Q: What does DFT (r2SCAN) give for ordered PbHf0.25Zr0.25Ti0.5O3 (space group I4mm) (remark: doubtful)?
A: The me* is 0.91 m0.

Task: estimate the DFT (PBEsol) result for neutral V_Sb in ordered AlSb0.25As0.75 (space group P-43m) (32-atom cell, from the pure elements) (remark: doubtful: it includes the strain energy of another functional's geometry).
Answer: defect formation energy 3.66 eV

Task: estimate the DFT (LDA) result for a sheet of Ge3SSeTe (space group P3m1) (3 layers) (remark: doubtful).
Answer: E_vac − EF 5.94 eV

Q: What does PET-OMat-S (machine-learned potential) give for the (100) GeO2 surface (space group P4_32_12) (10.0 Å film)?
A: The surface formation energy is 0.50 J/m2.

Q: What does DFT (PBEsol) give for ordered RuTe1.25Se0.75 (space group R3)?
A: The ΔEf is -0.38 eV/atom.

Task: estimate the r2SCAN+D3(BJ) result for P substituting for S (site 4 of 4) in Sn2S2SeTe (space group P1) (1 in 8).
Answer: energy of substitution 1.92 eV

Task: estimate the HSE06@PBE result for cadmium zinc oxide (CdZn2O3) (space group P31m).
Answer: calculated energy band gap 1.79 eV

Task: estimate the rev-vdW-DF2 result for the (110) surface of PtPd (space group I41/amd) (9.8 Å film) (remark: doubtful: it includes the strain energy of another functional's geometry).
Answer: surface formation energy 2.19 J/m2

Task: estimate the DFT (PBE) result for P_Te in a sheet of ordered InTe0.5Se0.5 (25% P) (remark: doubtful).
Answer: IP 5.37 eV

Q: What does DFT (PBEsol) give for a (111) film of Mg3Cd (about 13 Å thick, with Li for the outermost Cd)?
A: The calculated energy band gap is 0.00 eV.

Task: estimate the DFT (LDA) result for neutral Mo_Se (next to 3 V) in MoVS2Se2 (space group P3m1) (24-atom cell, from the pure elements) (remark: doubtful: it includes the strain energy of another functional's geometry).
Answer: defect formation energy 3.04 eV

Q: What does rVV10 give for SnPb3TeSe3 (space group Pm)?
A: The theoretical density is 7.226 g/cm^3, the mean nearest-neighbor separation is 3.043 Å and the mean bond length at the Pb site for 3-fold coordination is 3.102 Å.